At the DFT-HSE06 level, a Bi substitutional on W (site 5 of 6) in intermetallic Ta3W12Mo (C2/m) (1 in every 36 substituted) shows a DOS within ~0.4 eV of EF of 0.299 states/eV per atom.
According to DFT-HSE06, intermetallic Ti6InBi (Amm2) has a DOS within ~0.4 eV of EF of 0.859 states/eV per atom.